DFT results

Q: What does r²SCAN+rVV10 give for O2 adsorbed on bare α-quartz SiO2(0001), closed by siloxane bridges (coverage 0.70 per nm², intact)?
A: The adsorbate charge state from Bader charge analysis (net charge, electron gain negative) is 0.00 e, the adsorption-induced change in vacuum level, ΔE_vac is 0.01 eV and the magnitude of the net Hirshfeld spin moment on the adsorbate is 1.99 μB.

Q: What does r²SCAN+rVV10 give for Sn(NMe2)4 adsorbed on bare TiN(100) (molecular adsorption, coverage 0.86 nm⁻²) (remark: at best metastable, as a reacted form is lower in r2SCAN+rVV10)?
A: The adsorbate charge state from Bader charge analysis (net charge, electron gain negative) is -0.10 e and the change in work function on adsorption (ΔΦ) is -0.51 eV.

Q: What does rev-vdW-DF2 give for CH3C(O)CC(CH3)O adsorbed on the Ir(111) surface?
A: The sum of net atomic Bader charges over the adsorbate is -0.53 e, the ΔΦ upon adsorption (1 adsorbate per 1.03 nm²) is -1.37 eV and the highest harmonic wavenumber of the adsorbate is 3067 cm-1.

Q: What does rev-vdW-DF2 give for CH2C(C)CH2 adsorbed on the Ru(10-11) surface?
A: The sum of net atomic Bader charges over the adsorbate is -0.77 e, the ΔΦ upon adsorption (1 adsorbate per 0.93 nm²) is -0.53 eV and the highest harmonic wavenumber of the adsorbate is 3088 cm-1.

Q: What does r²SCAN+rVV10 give for octafluorocyclobutane adsorbed on Mo(110), with half a layer of O in threefold hollows (2×1) (molecular adsorption, coverage 0.89 nm⁻²)?
A: The adsorbate charge state from Bader charge analysis (net charge, electron gain negative) is -0.05 e and the change in work function on adsorption (ΔΦ) is -0.15 eV.

Q: What does rev-vdW-DF2 give for C2H5* on Co/Si-terminated CoSi(100) with Si* preadsorbed at 15.4 nm⁻² (slab cell with a surface area of 1.17 nm²) (remark: the surface itself rearranges; the layer rearranges into a higher form than its reference, and a lower one may exist)?
A: The sum of net atomic Bader charges over the adsorbate is -0.61 e, the ΔΦ_ads is -0.31 eV and the highest harmonic wavenumber of the adsorbate is 2997 cm-1.

Task: estimate the r²SCAN+rVV10 result for adsorbed H2O on Si(111):OH with every surface Si site bearing one OH (molecular adsorption, coverage 0.87 nm⁻²) (remark: an idealized termination).
Answer: adsorbate charge state from Bader charge analysis (net charge, electron gain negative) 0.01 e and adsorption-induced change in vacuum level, ΔE_vac 0.31 eV

Task: estimate the rev-vdW-DF2 result for CH3CCHN(CH3)CH3 on Al/Ni-terminated NiAl(110).
Answer: sum of net atomic Bader charges over the adsorbate -1.02 e, ΔΦ upon adsorption (1 adsorbate per 0.94 nm²) -1.19 eV and highest harmonic wavenumber of the adsorbate 3025 cm-1

Task: estimate the r²SCAN+rVV10 result for CoCp(CO)2 adsorbed on fluorinated α-Al2O3(0001), with 15.3 bridging F per nm² (molecular adsorption, coverage 0.73 nm⁻²).
Answer: adsorbate charge state from Bader charge analysis (net charge, electron gain negative) 0.03 e and adsorption-induced change in vacuum level, ΔE_vac -0.29 eV

Q: What does rev-vdW-DF2 give for the SiH2N(C(CH3)(NCH3))(CH3) surface species on copper (111)?
A: The sum of net atomic Bader charges over the adsorbate is -0.04 e, the ΔΦ upon adsorption (1 adsorbate per 0.9 nm²) is -1.31 eV and the highest harmonic wavenumber of the adsorbate is 3075 cm-1.

Q: What does r²SCAN+rVV10 give for NH3 adsorbed on fluorinated wurtzite ZnO(10-10), with 11.9 F per nm² (coverage 0.75 per nm², intact) (remark: the surface is metastable, as it has a lower form; a bond of the surface opens)?
A: The adsorbate charge state from Bader charge analysis (net charge, electron gain negative) is 0.17 e and the adsorption-induced change in vacuum level, ΔE_vac is -1.22 eV.

Q: What does rev-vdW-DF2 give for O-precovered Rh(111) (7.9 O per nm²) with adsorbed CCHCHCHCO (slab cell with a surface area of 1.01 nm²) (remark: the layer rearranges into a higher form than its reference, and a lower one may exist; the search may have missed a lower arrangement of the layer)?
A: The sum of net atomic Bader charges over the adsorbate is -0.24 e, the ΔΦ_ads is -0.61 eV and the highest harmonic wavenumber of the adsorbate is 3052 cm-1.

Task: estimate the r²SCAN+rVV10 result for Pt(MeCp)Me3 adsorbed on hydroxylated monoclinic HfO2(-111), with 2.3 terminal OH and 2.3 bridging OH per nm² (molecular adsorption, coverage 0.76 nm⁻²).
Answer: adsorbate charge state from Bader charge analysis (net charge, electron gain negative) 0.04 e and adsorption-induced change in vacuum level, ΔE_vac -0.58 eV

Q: What does r²SCAN+rVV10 give for O2 adsorbed on bare cubic TaN(100), distorted (coverage 0.65 per nm², intact) (remark: the thin slab distorts; the surface is metastable, as it has a lower form; at best metastable, as a reacted form is lower in r2SCAN+rVV10)?
A: The adsorbate charge state from Bader charge analysis (net charge, electron gain negative) is -1.18 e, the change in work function on adsorption (ΔΦ) is 0.47 eV and the magnitude of the net Hirshfeld spin moment on the adsorbate is 0.00 μB.

Q: What does rev-vdW-DF2 give for CNH2 on Si-terminated tetragonal MoSi2(112)?
A: The sum of net atomic Bader charges over the adsorbate is -1.37 e, the ΔΦ upon adsorption (1 adsorbate per 1.24 nm²) is -0.40 eV and the highest harmonic wavenumber of the adsorbate is 3509 cm-1.

Q: What does rev-vdW-DF2 give for CH3CCCCH2 on Co/Si-terminated CoSi2(110)?
A: The sum of net atomic Bader charges over the adsorbate is -1.99 e, the ΔΦ upon adsorption (1 adsorbate per 1.21 nm²) is -0.41 eV and the highest harmonic wavenumber of the adsorbate is 3008 cm-1.

Q: What does r²SCAN+rVV10 give for AlMe3 adsorbed on GaN(0001), with three F for every four top Ga atoms (coverage 0.95 per nm², intact) (remark: the slab has an unscreened polarization field; at best metastable, as a reacted form is lower in r2SCAN+rVV10; a bond of the surface opens)?
A: The adsorbate charge state from Bader charge analysis (net charge, electron gain negative) is 0.73 e and the adsorption-induced change in vacuum level, ΔE_vac is -0.72 eV.

Q: What does r²SCAN+rVV10 give for NH3 on the (111) face of fluorinated bixbyite In2O3 with 3.4 bridging F/nm² (molecular adsorption, coverage 0.56 nm⁻²)?
A: The adsorbate charge state from Bader charge analysis (net charge, electron gain negative) is 0.13 e and the adsorption-induced change in vacuum level, ΔE_vac is -0.43 eV.

Q: What does rev-vdW-DF2 give for adsorbed atomic I on the Si termination of C54-TiSi2(111) with Si preadsorbed at 17.6 atoms nm⁻² (slab cell with a surface area of 1.36 nm²) (remark: the surface itself rearranges; the layer rearranges into a lower form than its reference; the layer has a lower arrangement that the search missed; the search may have missed a lower arrangement of the layer)?
A: The sum of net atomic Bader charges over the adsorbate is -0.47 e, the ΔΦ_ads is 0.19 eV and the highest harmonic wavenumber of the adsorbate is 136 cm-1.

Q: What does rev-vdW-DF2 give for W(cyclo[CCHCHCHCHCH])(C6H6) adsorbed on W(110)?
A: The sum of net atomic Bader charges over the adsorbate is -1.99 e, the ΔΦ upon adsorption (1 adsorbate per 1.78 nm²) is -0.95 eV and the highest harmonic wavenumber of the adsorbate is 3071 cm-1.

Q: What does r²SCAN+rVV10 give for MeOH adsorbed on a free monolayer of h-BN (molecular adsorption, coverage 0.74 nm⁻²)?
A: The adsorbate charge state from Bader charge analysis (net charge, electron gain negative) is -0.02 e and the adsorption-induced change in vacuum level, ΔE_vac is 0.35 eV.